{"compound": "Mn9Pd10Ge8", "space_group": "R3m", "method": "r²SCAN", "shear modulus [GPa]": 43, "Young's modulus [GPa]": 115}